DD-RSH-CAM gives C_i in Al2SbAs (P-4m2, tetragonal) (alloy with an ordered atomic arrangement) (remark: a lower state may be missing; spin-orbit coupling matters here, and is left out; this method missed its lab check) a transition level above valence band (+1/0) of 0.23 eV, a transition level below conduction band (+1/0) of 1.20 eV, a transition level above valence band (0/-1) of 0.97 eV and a transition level below conduction band (0/-1) of 0.45 eV.
r2SCAN with HSE06 band edges predicts that Rh on Dy's site in Dy2O3 (Ia-3) (on the 8a site with 6 O neighbours at a mean 2.28 Å) (remark: less sure for a partly filled d or f shell; the carriers may be the host's own; a charge may not be stable; the host's gap may be too narrow) has a transition level above valence band (+3/+2) of 0.54 eV and a transition level below conduction band (+3/+2) of 4.91 eV.
DD-r2SCAN gives Os_Ga in hexagonal gallium nitride (most favourable atomic arrangement for each defect charge) (remark: not checked against measurements) a transition level above valence band (+2/+1) of 1.22 eV, a pressure coefficient of the transition level's height above the valence band (+2/+1) of -8 meV/GPa and a pressure coefficient of the transition level's depth below the conduction band (+2/+1) of 45 meV/GPa.
r2SCAN predicts that Fe_Al in zinc-blende aluminum arsenide (F-43m, cubic) (most favourable atomic arrangement for each defect charge) (remark: not checked against measurements) has a transition level above valence band (0/-1) of 0.99 eV, a pressure coefficient of the transition level's height above the valence band (0/-1) of 8 meV/GPa and a pressure coefficient of the transition level's depth below the conduction band (0/-1) of -27 meV/GPa.
dielectric-dependent range-separated hybrid r2SCAN predicts that Sn adatom on a freestanding 2H-WS2 monolayer (remark: a charge is only barely stable; such values missed their lab check) has a transition level above valence band (+2/+1) of 0.12 eV, a transition level below conduction band (+2/+1) of 2.81 eV and a transition level relative to the vacuum level (+2/+1) of -6.31 eV.
DD-RSH-CAM gives interstitial Ni in InAlP2 (P-4m2) (remark: a lower state may be missing; less sure for a partly filled d or f shell; this method missed its lab check) a transition level above valence band (+2/+1) of 0.78 eV and a transition level below conduction band (+2/+1) of 1.59 eV.
r2SCAN gives vanadium (V, which isn't a vacancy) on Y's site in cubic Y2O3 (Ia-3) (in its lowest form at each charge) (remark: its two charges lie on unlike sites or axes; not checked against measurements) a transition level above valence band (+1/0) of 2.22 eV, a pressure coefficient of the transition level's height above the valence band (+1/0) of 13 meV/GPa and a pressure coefficient of the transition level's depth below the conduction band (+1/0) of 14 meV/GPa.
DD-r2SCAN gives Re_Al in wurtzite aluminum nitride (net spin moment: 1 μB for charge -1, 0 μB for charge -2, metastable defect configuration for charge -1) (remark: a lower electronic state was found) a transition level above valence band (-1/-2) of 5.22 eV and a transition level below conduction band (-1/-2) of 1.43 eV.
G₀W₀@r2SCAN + r2SCAN relaxation energies gives Ru_Si in silicon carbodiimide nitride (Aea2, orthorhombic) (remark: less sure for a partly filled d or f shell; an unsure finite-size correction; the carriers may be the host's own; a charge may not be stable; the host's gap may be too narrow; not converged with the cell's size; not checked against measurements) a transition level above valence band (-2/-3) of 5.85 eV.
r2SCAN+rVV10 with HSE06 band edges predicts that a vanadium-on-bismuth substitution in α-bismuth(III) selenide (remark: spin-orbit coupling matters here, and is left out; less sure for a partly filled d or f shell; a charge may not be stable; this method missed its lab check) has a transition level above valence band (+1/0) of 0.10 eV and a transition level below conduction band (+1/0) of 0.71 eV.
r2SCAN+rVV10 on r2SCAN geometries predicts that an excess Fe atom in non-crystalline Si3N4 (lowest-energy site per supercell, averaged over supercells) (remark: not checked against measurements; a learned potential made the glass; the guest binds to a flaw of the glass in some cells; charge or spin leaves the guest in some cells; inside a band) has a transition level above valence band (+3/+2) of -0.38 eV.
r2SCAN+rVV10 predicts that Fe adatom on a freestanding 2H-MoTe2 monolayer (remark: the same atoms are lower as another defect; such values missed their lab check) has a transition level above valence band (+1/0) of 0.51 eV, a transition level below conduction band (+1/0) of 0.67 eV, a transition level relative to the vacuum level (+1/0) of -4.57 eV, a transition level above valence band (0/-1) of 1.39 eV, a transition level below conduction band (0/-1) of -0.21 eV and a transition level relative to the vacuum level (0/-1) of -3.69 eV.
DD-r2SCAN gives the N_O–Li_Zn pair in IGZO (P2/m, monoclinic) (cation-ordered model, O sublattice site surrounded by 2 Ga + 2 Zn at 2.03 Å on average, spin moment 1 μB at charge +3 and 2 μB at charge +2, higher-energy local minimum at charge +3) (remark: it has rearranged away from the named sites; one charge is never the lowest (negative U)) a transition level above valence band (+3/+2) of 0.32 eV and a transition level below conduction band (+3/+2) of 3.76 eV.
r2SCAN gives the W_Hf–Lu_Hf pair in monoclinic hafnia (P2_1/c, monoclinic) (most favourable atomic arrangement for each defect charge) (remark: not checked against measurements) a transition level above valence band (+1/0) of 2.45 eV, a pressure coefficient of the transition level's height above the valence band (+1/0) of 11 meV/GPa and a pressure coefficient of the transition level's depth below the conduction band (+1/0) of -6 meV/GPa.
HSE06 gives freestanding 1T-PtS2 monolayer with one Pd adatom (remark: such values missed their lab check) a transition level above valence band (+1/0) of 0.81 eV, a transition level below conduction band (+1/0) of 1.88 eV and a transition level relative to the vacuum level (+1/0) of -6.21 eV.
HSE06 predicts that Gd_Pb in orthorhombic PZO (Wyckoff position 4h, coordinated by 8 O at 2.73 Å on average) (remark: the host's gap is unsure; the carriers may be the host's own; this method missed its lab check; 4f levels left out) has a transition level above valence band (+1/-1) of 3.65 eV and a transition level below conduction band (+1/-1) of 0.28 eV.
DD-RSH-CAM gives Rh_Nb in B-niobium(V) oxide (C2/c, monoclinic) (remark: less sure for a partly filled d or f shell; a charge may not be stable) a transition level above valence band (+1/0) of 1.84 eV, a transition level below conduction band (+1/0) of 2.98 eV, a transition level above valence band (0/-1) of 2.06 eV and a transition level below conduction band (0/-1) of 2.75 eV.
dielectric-dependent range-separated hybrid r2SCAN predicts that Al adatom, S side, on free-standing monolayer Janus 2H-MoSSe (remark: depends on the cell's size; such values missed their lab check) has a transition level above valence band (+1/0) of 1.87 eV, a transition level below conduction band (+1/0) of 0.73 eV and a transition level relative to the vacuum level (+1/0) of -4.47 eV.
r2SCAN predicts that an extra In atom in amorphous SiOₓ with x = 1.75 (mean over cells' lowest sites) (remark: not checked against measurements; the glass is a bond-switching model) has a transition level above valence band (+1/0) of 3.20 eV.
HSE06 predicts that the H_i–La_Zr pair in monoclinic zirconium dioxide (P2_1/c, monoclinic) (most favourable atomic arrangement for each defect charge) (remark: not checked against measurements) has a transition level above valence band (0/-2) of 4.16 eV, a pressure coefficient of the transition level's height above the valence band (0/-2) of -9 meV/GPa and a pressure coefficient of the transition level's depth below the conduction band (0/-2) of 6 meV/GPa.
DD-RSH-CAM gives Re_Li in trigonal lithium niobate (remark: spin-orbit coupling matters here, and is left out; less sure for a partly filled d or f shell; an unsure finite-size correction) a transition level above valence band (+6/+5) of 2.56 eV and a transition level below conduction band (+6/+5) of 3.63 eV.
r2SCAN+rVV10 with HSE06 band edges gives Ta_Mg in Mg3CdTe4 (P-43m, cubic) (alloy with an ordered atomic arrangement) (remark: spin-orbit coupling matters here, and is left out; less sure for a partly filled d or f shell; the host's gap may be too narrow) a transition level above valence band (+2/+1) of 0.74 eV, a transition level below conduction band (+2/+1) of 2.01 eV, a transition level above valence band (+1/0) of 2.24 eV, a transition level below conduction band (+1/0) of 0.51 eV, a transition level above valence band (0/-1) of 2.57 eV and a transition level below conduction band (0/-1) of 0.19 eV.
r2SCAN predicts that the V_Ga–S_As pair in cubic gallium arsenide (M_tot = 2 μ_B at q = 0, M_tot = 1 μ_B at q = -1) (remark: the spin is unsure; depends on the cell's size; this method missed its lab check) has a transition level above valence band (0/-1) of 0.05 eV and a transition level below conduction band (0/-1) of 0.91 eV.
DD-RSH-CAM predicts that interstitial Pt in alpha-SnO (P4/nmm) (remark: an unsure finite-size correction; a lower state may be missing; spin-orbit coupling matters here, and is left out; less sure for a partly filled d or f shell; a charge may not be stable; the host's gap may be too wide; this method missed its lab check) has a transition level above valence band (+1/0) of 0.02 eV and a transition level below conduction band (+1/0) of 0.54 eV.
r2SCAN+rVV10 + spin-orbit coupling gives P_S in freestanding 1L MoS2 (2H phase, biaxial strain ε = +2%) (remark: such values missed their lab check) a transition level above valence band (+1/0) of -0.29 eV, a transition level below conduction band (+1/0) of 1.58 eV, a transition level relative to the vacuum level (+1/0) of -6.30 eV, a transition level above valence band (0/-1) of 0.51 eV, a transition level below conduction band (0/-1) of 0.78 eV and a transition level relative to the vacuum level (0/-1) of -5.50 eV.
r2SCAN with HSE06 band edges gives Co_In in InAl3As4 (P-43m, cubic) (alloy with an ordered atomic arrangement) (remark: not converged with the cell's size; less sure for a partly filled d or f shell; a charge may not be stable; this method missed its lab check) a transition level above valence band (+1/0) of 0.04 eV and a transition level below conduction band (+1/0) of 2.11 eV.
r2SCAN with HSE06 band edges predicts that Ar_i in hafnium silicate (I4_1/amd, tetragonal) (remark: the carriers may be the host's own; a lower state may be missing; the host's gap may be too narrow; the carriers probably lie mostly on the host's atoms) has a transition level above valence band (0/-2) of 5.87 eV and a transition level below conduction band (0/-2) of 1.38 eV.
HISS gives a vanadium-on-zinc substitution in wurtzite zinc oxide (M_tot = 1 μ_B at q = +2, M_tot = 2 μ_B at q = +1) (remark: this method missed its lab check) a transition level above valence band (+2/+1) of 1.49 eV and a transition level below conduction band (+2/+1) of 1.97 eV.
G₀W₀@r2SCAN + r2SCAN relaxation energies gives C_i in Ga3AlP4 (P-43m, cubic) (alloy with an ordered atomic arrangement) (remark: a lower state may be missing; a charge may not be stable; not converged with the cell's size; not checked against measurements) a transition level above valence band (+2/+1) of 0.35 eV.
r2SCAN gives Bi on In's site in zinc-blende InP (F-43m) (net spin 1 μB at charge +1 and 0 μB at charge 0) (remark: this method missed its lab check) a transition level above valence band (+1/0) of 0.51 eV and a transition level below conduction band (+1/0) of 0.52 eV.
HSE06 predicts that Rh_Hf in HZO (Pc, monoclinic) (net spin moment: 1 μB for charge -2, 0 μB for charge -3, metastable defect configuration for charge -2) has a transition level above valence band (-2/-3) of 3.62 eV and a transition level below conduction band (-2/-3) of 2.00 eV.
G₀W₀@r2SCAN + r2SCAN relaxation energies predicts that Sn on Ta's site in B-Ta2O5 (C2/c) (remark: the carriers may be the host's own; a charge may not be stable; the host's gap is unsure; the carriers probably lie mostly on the host's atoms; not converged with the cell's size; not checked against measurements) has a transition level above valence band (+1/0) of 0.59 eV.